Computed values

Calculations on Li4P2O7 (C2/c, No. 15) with r²SCAN yield a field gradient Vzz (P) of 5.97 ×10²¹ V/m² and a field gradient's asymmetry (P) of 0.21.
Calculations on TcAl12 (Im-3, No. 204) with r²SCAN yield a volume of 16.1 Å³/atom.
With r²SCAN, we obtain for Mg8PtBi2 (C2/m, No. 12) a field gradient Vzz (Bi) of 11.7 ×10²¹ V/m², a field gradient's asymmetry (Bi) of 0.38, a quadrupole coupling size (Bi) of 120 MHz and a highest NQR line (Bi) of 19.7 MHz.
With r²SCAN, we obtain for Ir2CuZn5 (I4/mmm) a formation energy of -0.23 eV/atom.
With r²SCAN, we obtain for La2HfO5 (Pnma, No. 62) a mean electron effective mass of 2.10 m_e.
Calculations on RbAu2In2 (C2/m, No. 12) with r²SCAN yield a mean Bader charge (Rb) of 0.75 e, a mean Bader charge (Au) of -0.76 e and a mean Bader charge (In) of 0.39 e.
With r²SCAN+rVV10, we obtain for K3PrDy2Te6 (C2/m) a mean electron effective mass of 0.49 m_e.
With r²SCAN, we obtain for Ag2ZnF5 (Cmcm, No. 63) a largest spin moment within a sphere of 0.30 μB and a best other order less best altermagnet of -0.1 meV per magnetic atom.
With r²SCAN, we obtain for Sr2LaZn (P4mm, No. 99) a magnetisation of 0.073 T and a spin polarisation at Fermi level of -18 %.
Calculations on Cu2ZnSiSeS3 (Cm, No. 8) with r²SCAN yield a mean Bader charge (Cu) of 0.51 e, a mean Bader charge (Zn) of 0.94 e, a mean Bader charge (Si) of 2.50 e, a mean Bader charge (Se) of -0.97 e and a mean Bader charge (S) of -1.16 e.
With r²SCAN+U, we obtain for Ba2Y2CuPtO8 (Pnma, No. 62) a largest spin moment within a sphere of 0.67 μB and a best other order less best altermagnet of -0.7 meV per magnetic atom.
With r²SCAN+rVV10, we obtain for NaCl-type HgTe a mean Bader charge (Hg) of 0.15 e and a mean Bader charge (Te) of -0.15 e.